Simulation summary

[r2SCAN+rVV10] vacuum-separated ZrO2 (011) slab containing 8 cation planes and constructed from the non-centrosymmetric orthorhombic structure (space group Pca2_1), polar axis c, with 3 H2O taken up on each face per 38 Å² cell (remark: not checked against measurements): mean cation–anion bond length in cation layer 1 (numbered from the positively polarized face) = 2.134 Å, mean cation–anion bond length in cation layer 2 (numbered from the positively polarized face) = 2.145 Å, mean cation–anion bond length in cation layer 3 (numbered from the positively polarized face) = 2.138 Å, mean cation–anion bond length in cation layer 4 (numbered from the positively polarized face) = 2.133 Å, mean cation–anion bond length in cation layer 5 (numbered from the positively polarized face) = 2.131 Å, mean cation–anion bond length in cation layer 6 (numbered from the positively polarized face) = 2.139 Å
[r2SCAN+rVV10] unsupported 8-cation-layer HfO2 (011) slab cleaved from the monoclinic P21/c phase, with 1 × (O replaced by NH) on each face per 37 Å² cell (remark: not checked against measurements): average bond length d_avg in cation layer 1 from the surface (mean of both sides of the slab) = 2.077 Å, average bond length d_avg in cation layer 2 from the surface (mean of both sides of the slab) = 2.120 Å, average bond length d_avg in cation layer 3 from the surface (mean of both sides of the slab) = 2.125 Å, average bond length d_avg in cation layer 4 from the surface (mean of both sides of the slab) = 2.128 Å
[r2SCAN+rVV10] unsupported 6-cation-layer Hf0.5Zr0.5O2 (100) slab cleaved from the monoclinic P21/c phase, Hf and Zr in alternate planes, at -3% biaxial strain, bare (remark: not checked against measurements): average bond length d_avg in cation layer 1 from the surface (mean of both sides of the slab) = 2.076 Å, average bond length d_avg in cation layer 2 from the surface (mean of both sides of the slab) = 2.114 Å, average bond length d_avg in cation layer 3 from the surface (mean of both sides of the slab) = 2.118 Å
[r2SCAN+rVV10] substrate-free ultrathin film of anatase-type TiO2 (parent space group I41/amd, (101) orientation, 5 cation layers), bare (remark: not checked against measurements): average bond length d_avg in cation layer 1 from the surface (mean of both sides of the slab) = 1.918 Å, average bond length d_avg in cation layer 2 from the surface (mean of both sides of the slab) = 1.943 Å, average bond length d_avg in cation layer 3 from the surface (mean of both sides of the slab) = 1.943 Å